DFT results

formula; symmetry; functional; result
AcIrI; P4/nmm, No. 129; rev-vdW-DF2; "crystal density 9.69 g/cm3; energy above the convex hull of competing phases 268 meV atom⁻¹; D(EF) 0.49 per eV per atom"
LaMg4Pd; Cmcm, No. 63; r2SCAN; "crystal density 3.95 g/cm3; energy above the convex hull of competing phases 42 meV atom⁻¹; cohesive energy (E_coh) 2.82 eV per atom; D(EF) 0.75 per eV per atom"